First-principles data

r²SCAN predicts that TaCu$_{2}$ (P6$_{3}$/mmc) has a density of states within about 0.2 eV of the Fermi energy of 0.649 states/eV per atom.
LDA gives Al$_{3}$PAs$_{2}$ (P6$_{3}$mc) a mean atomic volume of 21.7 Å³/atom.
r²SCAN gives VAu (P2$_{1}$/m) a ΔE$_{f}$ of -0.02 eV atom⁻¹.
PBEsol gives Ba$_{4}$Tl$_{3}$InP$_{4}$ (Cm) a polycrystalline transverse sound velocity of 1.868 km s⁻¹ and a Debye characteristic temperature from elastic data of 197.3 K.
PBEsol predicts that NaAlZrO4 (I-4) has a K$_{0}$ of 39 GPa.
PBEsol gives BaAg2ZnSn (Imm2) a longitudinal wave speed c$_{L}$ in a polycrystal of 3.350 km s⁻¹, a polycrystalline transverse sound velocity of 1.623 km s⁻¹ and a Debye characteristic temperature from elastic data of 188.4 K.
MACE-MPA-0 (machine-learned potential) gives Ca$_{4}$MgZnO$_{6}$ (C2/m) a mean atomic volume of 12.6 Å³/atom.
PBEsol predicts that TaRhPtZn (I$\bar{4}$m2) has a ΔE$_{f}$ of -0.61 eV atom⁻¹.